Calculations on the hexagonal Na₃Sb (0001) surface (19.1 Å film) with PBE yield an electron affinity (EA) of 2.36 eV. Experimentally, Na3Sb (hexagonal, P63/mmc) has an electron affinity of 2.5 eV (n-type photocathode). With LAK, we obtain for a substitutional Mn impurity (Mn_Mo) in Mo (1 in 32) (remark: doubtful: it includes the strain energy of another functional's geometry) an energy of substitution of 0.24 eV.